- K2CeAcO4 in P2/m: r²SCAN+U shifted to the HSE06 gap refractive index along c* at a wavelength of 589 nm 1.80, refractive index along the b axis at 589 nm 1.88, RI at 589 nm (along a) 1.89
- MgKCsH₄ in Cmcm: r2SCAN meta-GGA electron mass parallel to the a-axis 0.61 m0, electron effective mass along the c axis 0.66 m0, electron effective mass along b 1.2 m0
- Pt₂PdTi₂ in P4/mbm: r2SCAN meta-GGA absorptive part ε_2 of the interband dielectric function averaged from 800 to 2500 nm 52
- Heusler GaVNi₂: r2SCAN meta-GGA bulk modulus 206 GPa
- Yb2RhWO6 in C2/m: r²SCAN+U enthalpy of formation -2.51 eV/atom
- W₂InNaO₈ in P2/c: r²SCAN + SOC SOC-induced valence-band spin splitting 0.00 meV, α (VB spin splitting) 0.00 eV Å, conduction band spin-splitting energy 0.00 meV, spin-splitting parameter α of the conduction band 0.00 eV Å
- InZrIr₂ in I4/mmm: r2SCAN meta-GGA average Bader volume per Ir atom 20.9 Å^3, average Bader volume per In atom 14.6 Å^3
- IrBrCl₂ in Cm: r²SCAN+rVV10 effective mass of electrons at an angle of 4° to the normal of the ab plane 1.2 m0, electron mass 4° off the a-axis 2.2 m0, electron effective mass along b 2.7 m0
- InLa₂N in Cmcm: r2SCAN meta-GGA (remark: metallic, and in good metals electrons carry most of the heat) B/G 2.19, P-wave velocity V_P 4.05 km/s, shear sound velocity 2.16 km/s, average acoustic velocity 2.41 km/s, Debye temp. 247 K, κ_L,min 0.55 W m-1 K-1
- Co₂Na₅S₅ in I4mm: r2SCAN meta-GGA modulus of rigidity 14.7 GPa, Young modulus 38.3 GPa, Poisson's ratio 0.30, density 2.63 g cm⁻³, inverse volume compressibility 31.8 GPa, A_U 0.29
- C₁₂H₁₃BrO₃ in P2₁: r²SCAN+rVV10 VB1–VB2 splitting 0.00 eV
- MnLaTl₂Br₈ in P1̄: r²SCAN+U+rVV10 depth of the other spin channel's band edge below the valence band maximum 0.03 eV, width of the fully spin-polarized energy window above the CBM 2.77 eV
- Ru₃YbB₂ in P6/mmm: r2SCAN meta-GGA CIE L* 76, colour parameter a* 7, colour coordinate b* 8, CIELAB chroma C* 11
- Zn₃PdZr₄ in P4/mmm: r2SCAN meta-GGA (remark: metallic, and in good metals electrons carry most of the heat) B/G 3.07, P-wave velocity V_P 4.79 km/s, shear sound velocity 2.28 km/s, average acoustic velocity 2.57 km/s, Debye temp. 290 K, κ_L,min 0.75 W m-1 K-1
- KCsGeSe₃ in C2/m: r²SCAN+rVV10 shifted to the HSE06 gap computed onset energy in excess of the band gap E_g 0.30 eV, optical absorption edge at 10 μm⁻¹ (direct transitions only) 3.39 eV, coefficient of direct absorption for 589 nm light 0.00 per μm, limiting efficiency of a 0.5-micrometre-thick solar cell based on the direct absorption spectrum 6.8 %
- NpAg₂Sr₂S₅ in C2/m: r2SCAN meta-GGA average net Bader charge per Ag atom 0.36 e, average net Bader charge per Sr atom 1.55 e, average net Bader charge per Np atom 2.01 e, average net Bader charge per S atom -1.17 e
- Cd₄Te₂SeS in I4̄2m: r²SCAN+rVV10 bulk modulus 50 GPa
- Zr₃InF₁₅ in R3̄c: r2SCAN meta-GGA VB1–VB2 splitting 0.00 eV
- MoBeN₂ in P6₃mc: HSE06 hybrid DFT computed direct gap E_g^dir 2.37 eV, computed band-gap energy (incl. SOC) 1.45 eV
- Ni₂Ti₄C in Fd3̄m: r2SCAN meta-GGA plasma frequency 1.64 eV, Fermi-surface rms average of v_F 1.18 ×10⁵ m/s, ρ·λ 24.9 ×10⁻¹⁶ Ω m²
- Co3ZnN in Pm-3m: r2SCAN meta-GGA distance between the nearest cobalt and nitrogen atoms 1.86 Å, distance between the nearest cobalt and zinc atoms 2.63 Å
- Cu₄Pd₂Y₃ in C2/m: r2SCAN meta-GGA ε_2 at 0.5 eV excluding the intraband (Drude) term 47, ε_2 at 0.75 eV excluding the intraband (Drude) term 46, ε_2 at 1 eV excluding the intraband (Drude) term 42, ε_2 at 1.25 eV excluding the intraband (Drude) term 26, ε_2 at 1.5 eV excluding the intraband (Drude) term 18, ε_2 at 2 eV excluding the intraband (Drude) term 9.1
- Ga₄Zn₂La in Cmmm: r2SCAN meta-GGA width of the photon-energy range with hyperbolic dispersion 0.00 eV, absorptive part ε_2 of the interband dielectric function averaged from 800 to 2500 nm 59
- ZnCuCaSr in R3m: r²SCAN+rVV10 Sr-4d N(E_F) per eV per Sr atom 0.78, Ca-3d N(E_F) per eV per Ca atom 0.54, Cu-3d N(E_F) per eV per Cu atom 0.060, Zn-3d N(E_F) per eV per Zn atom 0.006